Relaxed structures from a DFT study of interstitial F at the P core of the 30° Shockley partial in AlP (F-43m)

They can include metastable forms and reference structures, such as a clean host or a free molecule. Learned potentials proposed many of the starting structures, and made any amorphous part.

The defect in the dipole's cell (Al288FP288, charge -1), relaxed in r2SCAN:
577
Lattice="20.7067 -18.9869 0.9243 19.6401 18.9869 -0.847 0 0 15.4947" pbc="T T T"
P 12.066 9.08 -0.362
Al 27.747 9.874 -0.309
P 16.599 5.921 -0.198
P 23.322 5.915 -0.173
Al 18.841 6.704 -0.168
Al 25.552 6.703 -0.228
P 18.818 9.074 -0.182
P 25.522 9.071 -0.231
Al 14.32 9.863 -0.246
Al 21.057 9.862 -0.178
P 14.347 12.238 -0.223
Al 16.598 13.027 -0.15
Al 23.297 13.022 -0.171
Al 23.389 3.546 -0.117
Al 16.663 3.552 -0.132
P 21.062 12.233 -0.143
P 16.659 15.399 -0.064
P 23.322 15.393 -0.095
Al 14.69 0.395 0.048
Al 21.28 0.386 0.029
Al 18.909 16.205 -0.044
P 12.531 -0.452 0.149
Al 25.948 -2.759 0.216
Al 12.552 -2.833 0.265
P 28.296 -6.704 0.371
Al 10.368 -6.082 0.429
P 10.393 -3.76 0.435
P 30.562 -3.473 0.36
Al 30.542 -5.868 0.458
P 8.106 -6.759 0.568
Al 5.907 -2.795 0.698
Al 32.833 -2.723 0.792
P 5.939 -0.412 0.855
Al 3.78 0.424 0.939
P 39.799 -0.406 1.026
Al 37.583 0.394 1.088
P 33.002 -0.368 1.177
P 4.085 2.784 1.169
Al 6.367 3.538 1.244
P 6.419 5.917 1.333
Al 33.313 3.609 1.413
P 33.353 5.97 1.449
Al 8.679 6.683 1.504
P 9.259 -0.625 1.633
P 11.025 2.7 1.62
P 31.085 2.917 1.567
Al 28.884 6.754 1.593
P 28.872 9.109 1.609
Al 10.942 9.897 1.554
Al 13.262 3.536 1.728
P 13.213 5.911 1.651
P 26.672 5.923 1.703
Al 15.461 6.701 1.727
P 15.449 9.075 1.702
Al 24.409 9.862 1.715
P 24.409 12.23 1.748
P 29.003 -0.42 1.848
P 17.795 2.758 1.827
P 24.51 2.756 1.825
Al 20.03 3.546 1.836
Al 26.732 3.551 1.758
P 19.966 5.915 1.776
Al 22.202 6.703 1.764
P 22.175 9.073 1.754
Al 17.695 9.863 1.754
P 17.711 12.235 1.788
Al 19.953 13.029 1.804
Al 24.646 0.388 1.935
P 19.999 15.401 1.885
Al 22.236 16.209 1.864
P 15.719 -0.403 2.039
P 22.423 -0.406 1.969
Al 11.351 0.362 2.014
Al 17.938 0.392 1.986
P 18.087 -16.217 2.127
Al 20.32 -15.416 2.091
P 20.329 -3.559 2.102
Al 15.864 -2.773 2.122
Al 22.563 -2.772 2.106
P 20.389 -13.042 2.165
Al 22.629 -12.251 2.175
Al 15.938 -12.239 2.221
P 15.943 -9.872 2.243
P 22.654 -9.877 2.201
Al 18.173 -9.085 2.202
Al 24.899 -9.093 2.245
P 18.154 -6.716 2.184
P 24.892 -6.72 2.216
Al 20.386 -5.928 2.169
P 13.662 -3.585 2.205
P 27.095 -3.558 2.191
Al 29.336 -2.733 2.228
Al 31.062 0.643 2.169
Al 11.484 -9.151 2.349
Al 13.686 -5.957 2.253
Al 27.138 -5.927 2.284
P 29.408 -9.912 2.383
P 11.485 -6.808 2.357
P 31.669 -6.698 2.425
Al 9.278 -2.926 2.357
Al 7 -5.966 2.524
Al 33.93 -5.938 2.628
P 7.021 -3.604 2.588
P 33.983 -3.566 2.713
Al 7.255 0.348 2.695
Al 36.253 -2.783 2.805
P 2.729 -0.401 2.876
Al 0.525 0.405 2.924
P 36.463 -0.415 3.004
Al 34.243 0.362 3.101
P 7.543 2.699 3.164
P 34.39 2.753 3.316
Al 32.241 6.738 3.408
Al 9.819 3.454 3.491
Al 30.032 3.677 3.54
P 9.817 5.854 3.467
P 29.993 6.025 3.526
P 12.066 9.077 3.512
Al 12.061 6.688 3.566
Al 25.554 6.71 3.643
P 25.526 9.077 3.641
Al 14.317 9.867 3.628
Al 27.752 9.878 3.561
P 14.4 2.74 3.702
P 27.853 2.757 3.685
Al 16.648 3.535 3.746
P 16.593 5.909 3.677
P 23.325 5.917 3.699
Al 18.837 6.699 3.707
P 18.819 9.072 3.692
Al 21.059 9.865 3.696
P 14.339 12.244 3.653
P 21.072 12.238 3.729
Al 16.591 13.028 3.727
Al 23.309 13.038 3.699
Al 27.963 0.371 3.819
P 21.161 2.756 3.78
Al 23.387 3.548 3.754
P 16.644 15.401 3.818
P 23.35 15.413 3.767
Al 18.893 16.205 3.836
P 19.085 -0.404 3.915
P 25.739 -0.406 3.902
Al 14.514 0.372 3.946
Al 21.301 0.389 3.894
P 21.424 -16.207 4.022
Al 23.672 -15.407 4.033
Al 19.203 -2.772 4.032
Al 16.971 -15.425 4.077
P 17.038 -13.047 4.144
P 23.748 -13.034 4.114
Al 19.271 -12.252 4.11
P 19.289 -9.878 4.137
Al 21.526 -9.089 4.135
P 21.513 -6.717 4.115
Al 17.033 -5.933 4.123
Al 23.754 -5.933 4.14
P 16.983 -3.564 4.064
P 23.7 -3.563 4.065
Al 12.514 -2.815 4.13
Al 25.94 -2.766 4.097
P 12.262 -0.435 4.083
Al 26 -12.254 4.179
P 26.034 -9.875 4.193
Al 14.826 -9.095 4.192
P 14.811 -6.73 4.182
P 28.299 -6.699 4.243
P 30.574 -3.462 4.229
P 12.605 -9.898 4.276
Al 28.286 -9.088 4.296
Al 10.364 -6.037 4.299
Al 30.546 -5.862 4.33
P 10.375 -3.71 4.276
P 8.112 -6.753 4.437
Al 5.949 -2.766 4.561
Al 32.867 -2.751 4.655
F 8.898 -1.396 4.728
P 6.146 -0.382 4.689
Al 3.921 0.413 4.785
Al 31.125 0.643 4.762
P 39.743 -0.406 4.915
Al 37.53 0.396 4.979
P 4.1 2.785 5.032
P 33.192 -0.43 5.071
Al 6.372 3.543 5.087
P 6.424 5.923 5.188
Al 33.336 3.616 5.28
P 33.361 5.976 5.33
Al 8.683 6.685 5.369
Al 10.942 9.899 5.425
P 10.979 2.684 5.512
P 31.127 2.899 5.455
P 13.202 5.896 5.528
Al 28.88 6.766 5.478
P 28.87 9.119 5.486
Al 13.237 3.515 5.608
Al 26.723 3.556 5.609
P 19.97 5.917 5.648
P 26.669 5.928 5.573
Al 15.453 6.694 5.599
Al 22.206 6.706 5.636
P 15.447 9.069 5.573
P 22.179 9.077 5.627
Al 17.694 9.86 5.625
Al 24.413 9.871 5.586
P 24.419 12.24 5.618
P 17.801 2.76 5.697
P 24.502 2.758 5.695
Al 20.035 3.547 5.708
P 17.714 12.233 5.657
Al 19.956 13.03 5.672
Al 22.247 16.213 5.722
P 15.737 -0.408 5.847
P 29.182 -0.356 5.752
Al 17.95 0.392 5.827
Al 24.617 0.389 5.819
P 20.008 15.403 5.752
P 22.402 -0.408 5.851
P 18.074 -16.216 6.002
Al 20.309 -15.414 5.967
P 20.386 -13.04 6.04
Al 20.385 -5.929 6.047
P 20.326 -3.56 5.984
Al 15.851 -2.777 5.993
Al 22.558 -2.774 5.984
Al 9.158 -2.593 6.043
Al 15.944 -12.235 6.097
Al 22.626 -12.244 6.05
P 15.945 -9.868 6.124
P 22.656 -9.871 6.075
Al 18.174 -9.084 6.079
Al 24.902 -9.086 6.12
P 18.152 -6.714 6.065
P 24.901 -6.711 6.09
Al 13.682 -5.949 6.119
P 13.646 -3.582 6.067
P 27.12 -3.537 6.062
Al 29.366 -2.697 6.101
Al 11.19 0.369 6.109
Al 11.479 -9.134 6.224
P 11.479 -6.789 6.225
Al 27.148 -5.913 6.157
P 29.41 -9.911 6.253
P 31.667 -6.697 6.299
Al 7.011 -5.939 6.388
Al 33.927 -5.937 6.511
P 7.023 -3.58 6.455
P 33.972 -3.564 6.61
Al 36.24 -2.776 6.691
P 2.754 -0.393 6.693
Al 7.112 0.43 6.748
Al 0.543 0.405 6.764
P 36.425 -0.407 6.917
Al 34.206 0.411 7.037
P 7.483 2.778 7.052
P 9.198 -0.485 7.243
P 34.394 2.782 7.203
P 9.809 5.869 7.343
Al 32.236 6.747 7.284
Al 9.788 3.473 7.372
Al 30.008 3.634 7.391
P 29.999 5.995 7.392
Al 12.058 6.693 7.438
P 12.067 9.082 7.385
Al 27.749 9.89 7.432
P 27.823 2.781 7.55
P 16.601 5.923 7.549
Al 25.554 6.709 7.518
P 25.526 9.078 7.513
Al 14.32 9.864 7.5
P 14.348 12.24 7.524
Al 27.985 0.417 7.636
P 14.428 2.756 7.57
Al 23.39 3.548 7.63
Al 16.663 3.554 7.615
P 23.324 5.918 7.574
Al 18.843 6.706 7.579
P 18.82 9.076 7.565
Al 21.06 9.865 7.567
P 21.066 12.236 7.601
Al 16.599 13.028 7.597
Al 23.302 13.03 7.564
P 23.328 15.4 7.641
P 25.766 -0.397 7.749
P 21.161 2.756 7.657
P 16.661 15.399 7.685
Al 18.912 16.206 7.707
P 19.053 -0.4 7.794
Al 14.682 0.396 7.793
Al 21.279 0.387 7.775
P 21.43 -16.207 7.889
Al 23.678 -15.406 7.897
P 16.966 -3.558 7.942
P 23.708 -3.558 7.936
Al 19.191 -2.768 7.908
P 12.526 -0.445 7.895
Al 16.979 -15.419 7.959
P 17.043 -13.043 8.021
P 23.75 -13.034 7.983
Al 19.274 -12.25 7.987
Al 26.006 -12.263 8.047
P 19.294 -9.877 8.011
Al 21.531 -9.088 8.01
P 21.519 -6.716 7.989
Al 17.022 -5.929 8.001
Al 23.759 -5.929 8.012
P 10.298 -3.66 8.006
Al 12.493 -2.83 7.999
Al 25.949 -2.758 7.964
P 26.035 -9.882 8.066
Al 14.818 -9.086 8.069
P 14.795 -6.718 8.062
P 28.296 -6.704 8.117
Al 10.351 -5.982 8.149
P 30.562 -3.473 8.108
P 12.591 -9.877 8.16
Al 28.286 -9.092 8.168
Al 30.543 -5.867 8.205
P 8.111 -6.743 8.304
Al 5.914 -2.78 8.402
Al 32.833 -2.724 8.54
P 5.931 -0.397 8.604
Al 3.774 0.43 8.685
P 39.8 -0.406 8.782
Al 37.584 0.393 8.839
P 33.002 -0.369 8.925
P 4.078 2.791 8.915
Al 6.353 3.563 8.983
P 6.415 5.935 9.08
Al 33.314 3.609 9.163
P 33.355 5.97 9.201
Al 8.68 6.687 9.25
P 31.086 2.918 9.316
Al 28.886 6.768 9.34
Al 10.943 9.899 9.3
P 11.026 2.719 9.363
P 13.215 5.919 9.397
P 26.675 5.93 9.449
P 15.451 9.079 9.449
P 28.87 9.127 9.354
P 9.253 -0.566 9.475
Al 13.265 3.546 9.471
Al 26.733 3.556 9.504
P 19.967 5.917 9.523
Al 15.463 6.705 9.473
Al 22.203 6.705 9.511
P 22.175 9.075 9.501
Al 17.697 9.865 9.5
Al 24.409 9.864 9.458
P 17.715 12.238 9.535
P 24.404 12.232 9.489
Al 19.958 13.03 9.548
P 29.003 -0.42 9.595
P 17.796 2.76 9.573
P 24.512 2.759 9.572
Al 20.032 3.547 9.582
P 20.01 15.403 9.634
Al 22.252 16.207 9.606
P 22.423 -0.405 9.715
Al 17.941 0.393 9.731
Al 24.647 0.39 9.682
Al 20.321 -15.416 9.84
P 15.722 -0.398 9.781
Al 11.368 0.389 9.764
P 18.089 -16.218 9.875
P 20.391 -13.043 9.914
Al 22.631 -12.251 9.926
P 18.155 -6.716 9.933
Al 20.387 -5.928 9.918
P 20.33 -3.559 9.851
P 27.096 -3.557 9.938
Al 15.833 -2.77 9.87
Al 22.564 -2.772 9.854
Al 31.062 0.643 9.916
Al 15.94 -12.239 9.969
P 15.946 -9.871 9.992
P 22.656 -9.878 9.95
Al 18.175 -9.085 9.95
Al 24.901 -9.094 9.993
P 24.894 -6.72 9.963
Al 13.667 -5.936 10.004
Al 27.139 -5.927 10.031
P 13.613 -3.567 9.954
Al 9.249 -2.911 9.976
Al 29.337 -2.732 9.975
P 29.409 -9.909 10.13
Al 11.464 -9.083 10.103
P 11.44 -6.716 10.112
P 31.67 -6.697 10.173
Al 6.991 -5.965 10.251
P 7.011 -3.604 10.303
Al 33.931 -5.938 10.375
Al 7.236 0.403 10.424
P 33.984 -3.566 10.461
Al 36.254 -2.784 10.554
P 2.743 -0.403 10.63
Al 0.534 0.403 10.679
P 36.463 -0.416 10.753
Al 34.243 0.359 10.849
P 7.533 2.733 10.907
P 34.392 2.75 11.063
Al 32.237 6.752 11.148
Al 9.82 3.461 11.236
P 9.818 5.859 11.216
Al 30.032 3.682 11.287
P 29.992 6.032 11.271
Al 12.063 6.691 11.313
P 12.067 9.08 11.26
Al 27.755 9.893 11.305
P 14.405 2.752 11.447
P 27.854 2.76 11.432
P 16.595 5.914 11.424
P 23.327 5.92 11.446
Al 25.556 6.716 11.389
P 18.82 9.074 11.439
P 25.528 9.085 11.387
Al 14.319 9.868 11.375
Al 21.06 9.865 11.442
P 14.341 12.246 11.4
Al 23.31 13.033 11.443
P 21.163 2.757 11.527
Al 16.653 3.542 11.493
Al 23.389 3.55 11.501
Al 18.839 6.702 11.454
P 21.072 12.239 11.476
Al 16.593 13.029 11.474
P 23.365 15.41 11.517
P 25.74 -0.405 11.649
Al 21.302 0.389 11.64
Al 27.963 0.373 11.566
P 16.648 15.401 11.566
Al 18.899 16.203 11.582
P 19.087 -0.403 11.661
Al 14.545 0.39 11.691
P 21.428 -16.209 11.772
Al 16.972 -15.427 11.825
Al 23.676 -15.412 11.784
P 16.973 -3.563 11.802
P 23.702 -3.563 11.811
Al 19.198 -2.772 11.776
Al 25.941 -2.765 11.844
P 12.296 -0.411 11.821
P 17.042 -13.049 11.891
P 23.75 -13.038 11.866
Al 19.273 -12.253 11.858
Al 26 -12.252 11.932
P 19.292 -9.879 11.884
P 26.034 -9.874 11.944
Al 14.825 -9.09 11.935
Al 21.529 -9.089 11.883
P 14.805 -6.725 11.922
P 21.515 -6.717 11.862
Al 17.029 -5.932 11.867
Al 23.756 -5.933 11.887
Al 12.489 -2.782 11.888
P 12.598 -9.877 12.009
Al 28.287 -9.087 12.044
P 28.3 -6.699 11.991
P 10.255 -3.514 12.049
P 30.574 -3.462 11.977
Al 10.314 -5.913 12.055
Al 30.546 -5.862 12.077
P 8.098 -6.73 12.181
Al 5.971 -2.791 12.29
Al 32.866 -2.752 12.402
P 6.214 -0.412 12.426
Al 3.956 0.395 12.532
Al 31.124 0.643 12.508
P 39.746 -0.407 12.664
Al 37.532 0.395 12.728
P 33.19 -0.43 12.818
P 4.115 2.768 12.781
Al 6.38 3.544 12.843
P 6.426 5.922 12.943
Al 33.336 3.616 13.021
P 33.362 5.975 13.064
Al 8.684 6.685 13.119
P 31.127 2.9 13.2
Al 28.88 6.77 13.223
P 28.868 9.126 13.231
Al 10.943 9.899 13.173
P 10.981 2.679 13.264
P 13.202 5.897 13.275
P 26.669 5.93 13.32
Al 15.454 6.694 13.347
P 15.447 9.07 13.321
Al 24.407 9.857 13.336
P 17.802 2.759 13.444
P 24.503 2.759 13.442
Al 13.241 3.516 13.357
Al 26.723 3.558 13.356
P 19.968 5.916 13.396
Al 22.204 6.702 13.384
P 22.173 9.071 13.375
Al 17.694 9.86 13.373
P 17.715 12.233 13.405
P 24.398 12.224 13.371
Al 19.957 13.029 13.421
P 29.182 -0.356 13.499
Al 20.036 3.546 13.455
P 20.014 15.402 13.499
Al 22.256 16.209 13.473
P 15.745 -0.407 13.597
P 22.402 -0.408 13.599
Al 17.957 0.393 13.576
Al 24.618 0.39 13.566
P 18.076 -16.217 13.75
Al 20.312 -15.416 13.716
P 20.326 -3.56 13.725
Al 15.851 -2.777 13.732
Al 22.559 -2.773 13.729
P 20.387 -13.042 13.789
Al 15.944 -12.236 13.84
Al 22.627 -12.246 13.801
P 22.656 -9.873 13.824
Al 18.175 -9.084 13.823
P 18.153 -6.715 13.806
P 24.902 -6.711 13.838
Al 20.385 -5.929 13.792
P 13.638 -3.584 13.799
P 27.121 -3.537 13.809
Al 29.366 -2.697 13.848
Al 11.236 0.365 13.835
P 15.946 -9.869 13.864
Al 24.903 -9.087 13.871
P 11.46 -6.759 13.939
Al 13.68 -5.952 13.862
Al 27.149 -5.913 13.905
P 29.41 -9.911 14.002
Al 11.472 -9.116 13.951
P 31.667 -6.697 14.046
Al 6.987 -5.986 14.147
Al 9.207 -2.9 14.131
P 6.981 -3.627 14.228
Al 33.927 -5.937 14.258
P 33.972 -3.564 14.357
Al 36.24 -2.777 14.436
P 2.771 -0.398 14.435
Al 0.554 0.403 14.507
Al 7.121 0.408 14.496
P 36.423 -0.407 14.663
Al 34.204 0.413 14.783
P 7.502 2.751 14.801
P 9.21 -0.595 14.852
P 34.393 2.784 14.947
Al 32.238 6.738 15.017
Al 9.8 3.471 15.129
Al 30.007 3.632 15.136
P 9.81 5.865 15.092
P 29.998 5.993 15.135
Al 12.059 6.691 15.188
P 14.427 2.753 15.319
P 27.822 2.78 15.296
Al 27.985 0.416 15.384
P 21.16 2.755 15.405
P 19.054 -0.4 15.544
P 25.765 -0.397 15.496
P 21.436 -16.21 15.636
Al 23.686 -15.416 15.646
Al 16.978 -15.418 15.705
P 23.752 -13.042 15.73
Al 19.272 -12.25 15.733
P 21.517 -6.715 15.735
Al 17.026 -5.931 15.742
P 16.973 -3.56 15.678
P 23.707 -3.558 15.682
Al 19.195 -2.769 15.65
P 17.041 -13.043 15.767
Al 26.006 -12.268 15.801
P 19.292 -9.876 15.757
P 26.035 -9.886 15.816
Al 14.821 -9.093 15.809
Al 21.529 -9.087 15.757
P 14.801 -6.725 15.797
Al 23.758 -5.928 15.759
P 12.594 -9.888 15.878
Al 28.285 -9.093 15.917
